DFT results

surface reaction WBr5* + SiCl3* ⟶ WBr4* + SiBrCl3* on the Si-terminated tetragonal WSi2(112) slab by harmonic transition-state theory on rev-vdW-DF2 (remark: this method missed its lab check on barriers; further bonds break past the saddle) => log10 of the site-normalized forward rate constant in s⁻¹ at unit coverages, 200 °C -0.9, log10 of the site-normalized forward rate constant in s⁻¹ at unit coverages, 300 °C 1.3, log10 of the site-normalized forward rate constant in s⁻¹ at unit coverages, 400 °C 2.9
*RhCl(PF3)2 → *Rh(PF3)2 + *Cl on Rh(111) predosed with hydrogen to 5.1 atoms nm⁻², 1.57 nm² of surface per periodic cell by harmonic transition-state theory on r²SCAN+rVV10//rev-vdW-DF2 (remark: the same calculation in rev-vdW-DF2 missed its lab check on clean surfaces' barriers; it may split as it lands; the slab's lower magnetic state isn't used; may be too fast, as any rise to the separated fragments isn't counted) => log10(k$_{1}$/s⁻¹), forward step, T = 200 °C 10.4, log10(k$_{1}$/s⁻¹), forward step, T = 300 °C 10.9, log10(k$_{1}$/s⁻¹), forward step, T = 400 °C 11.2
surface reaction RhF* → Rh* + F* on the Al/Rh-terminated RhAl(110) surface by harmonic transition-state theory on optB88-vdW//rev-vdW-DF2 (remark: the same calculation in rev-vdW-DF2 missed its lab check on barriers) => log10(k$_{1}$/s⁻¹), forward step, T = 200 °C 8.6, log10(k$_{1}$/s⁻¹), forward step, T = 300 °C 9.3, log10(k$_{1}$/s⁻¹), forward step, T = 400 °C 9.8, log10(k$_{rev}$/s⁻¹) at 300 °C, per site at unit coverages 3.5
formation of 2 N* from surface-bound N$_{2}$ on the (111) facet of Ir with NH already adsorbed at an areal density of 3.9 nm⁻², simulation cell of 1.03 nm² in the surface plane by harmonic transition-state theory on r²SCAN+rVV10//rev-vdW-DF2 (remark: the same calculation in rev-vdW-DF2 missed its lab check on clean surfaces' barriers; the layer rearranges into a lower form than its reference; the barrier may be far too high, as the path may not begin at the reactant's lowest pose; counts from the reactant's rearranged layer; the top may be too high, as its layer is in a higher form than the reactant's; the search may have missed a lower arrangement of the layer) => log10(k$_{1}$/s⁻¹), forward step, T = 200 °C -19.6, log10(k$_{1}$/s⁻¹), forward step, T = 300 °C -14.1, log10(k$_{1}$/s⁻¹), forward step, T = 400 °C -10.2, log10(k$_{rev}$/s⁻¹) at 300 °C, per site at unit coverages -9.9
dissociation step *RuCl2(CO)2 → *RuCl2(CO) + *CO on I/Ru(0001) with 4.9 I atoms per nm² already on the surface, 1.02 nm² of surface per periodic cell by harmonic transition-state theory on r²SCAN+rVV10//rev-vdW-DF2 (remark: the same calculation in rev-vdW-DF2 missed its lab check on clean surfaces' barriers; the barrier may be too low, as DFT didn't follow the whole path) => log10(k$_{1}$/s⁻¹), forward step, T = 200 °C 5.0, log10(k$_{1}$/s⁻¹), forward step, T = 300 °C 6.3, log10(k$_{1}$/s⁻¹), forward step, T = 400 °C 7.3, log10(k$_{rev}$/s⁻¹) at 300 °C, per site at unit coverages -5.2
decomposition of adsorbed Al(CH$_{3}$CH(CH$_{2}$)CH$_{3}$)I2 to adsorbed AlI$_{2}$ and CH$_{3}$CH(CH$_{2}$)CH$_{3}$ on aluminum-terminated Al$_{3}$Ta(110) by harmonic transition-state theory on RPBE//rev-vdW-DF2 (remark: no saddle was found on the path) => log10(k$_{1}$/s⁻¹), forward step, T = 200 °C 10.6, log10(k$_{1}$/s⁻¹), forward step, T = 300 °C 11.2, log10(k$_{1}$/s⁻¹), forward step, T = 400 °C 11.6, log10(k$_{rev}$/s⁻¹) at 300 °C, per site at unit coverages 12.2, log10 of the probability of reaction per surface impingement from the gas at 300 °C -0.1
dissociation of adsorbed SiClF into SiF* and Cl* on Si-terminated t-MoSi$_{2}$(112) (tetragonal) by harmonic transition-state theory on rev-vdW-DF2 (remark: this method missed its lab check on barriers) => log10(k$_{1}$/s⁻¹), forward step, T = 200 °C 9.2, log10(k$_{1}$/s⁻¹), forward step, T = 300 °C 9.8, log10(k$_{1}$/s⁻¹), forward step, T = 400 °C 10.2
the reaction Sc(CH3CH(CH2)CH3)Cl2* → ScCl2* + CH3CH(CH2)CH3* on Al/Sc-terminated Al3Sc(111) by harmonic transition-state theory on r²SCAN+rVV10//rev-vdW-DF2 (remark: the same calculation in rev-vdW-DF2 missed its lab check on barriers; an earlier saddle may be higher) => log10(k$_{1}$/s⁻¹), forward step, T = 200 °C 10.4, log10(k$_{1}$/s⁻¹), forward step, T = 300 °C 10.7, log10(k$_{1}$/s⁻¹), forward step, T = 400 °C 10.9, log10(k$_{rev}$/s⁻¹) at 300 °C, per site at unit coverages 12.1
TiH(NH$_{2}$)* fragmentation step giving TiH* + NH$_{2}$* on a TiN(100) slab with an N/Ti mixed termination by harmonic transition-state theory on rev-vdW-DF2 (remark: this method missed its lab check on barriers) => log10(k$_{1}$/s⁻¹), forward step, T = 200 °C -8.6, log10(k$_{1}$/s⁻¹), forward step, T = 300 °C -5.0, log10(k$_{1}$/s⁻¹), forward step, T = 400 °C -2.4, log10(k$_{rev}$/s⁻¹) at 300 °C, per site at unit coverages 10.8
surface reaction TiF$_{2}$(ads) + H(ads) → TiF(ads) + HF(ads) on γ-TiAl(110), Al-terminated by harmonic transition-state theory on r²SCAN+rVV10//rev-vdW-DF2 (remark: the same calculation in rev-vdW-DF2 missed its lab check on barriers; the energy of spin polarization is rev-vdW-DF2's; the saddle is only one stage's, and another may be higher; DFT didn't follow the whole path; the slab's lower magnetic state isn't used) => log10 of the site-normalized forward rate constant in s⁻¹ at unit coverages, 200 °C -17.2, log10 of the site-normalized forward rate constant in s⁻¹ at unit coverages, 300 °C -11.5, log10 of the site-normalized forward rate constant in s⁻¹ at unit coverages, 400 °C -7.5, log10(k$_{rev}$/s⁻¹) at 300 °C, per site at unit coverages 11.0
H-elimination step cyclo[C(O)CH$_{2}$CHCHCHCHCH$_{2}$CH]* → cyclo[C(O)CH$_{2}$CHCHCHCHCHCH]* + H* on an Cu(111) slab by harmonic transition-state theory on rev-vdW-DF2 (remark: this method missed its lab check on barriers) => log10(k$_{1}$/s⁻¹), forward step, T = 200 °C 4.9, log10(k$_{1}$/s⁻¹), forward step, T = 300 °C 6.4, log10(k$_{1}$/s⁻¹), forward step, T = 400 °C 7.4, log10(k$_{rev}$/s⁻¹) at 300 °C, per site at unit coverages 5.7
TaCl$_{3}$(a) → TaCl$_{2}$(a) + Cl(a) on the Si-terminated (10-12) face of TaSi$_{2}$ by harmonic transition-state theory on RPBE//rev-vdW-DF2 (remark: the surface itself rearranges; may be bound too weakly, as this method favours another spin; the saddle is mainly another motion than the bond's breaking) => log10(k$_{1}$/s⁻¹), forward step, T = 200 °C 9.2, log10(k$_{1}$/s⁻¹), forward step, T = 300 °C 9.8, log10(k$_{1}$/s⁻¹), forward step, T = 400 °C 10.3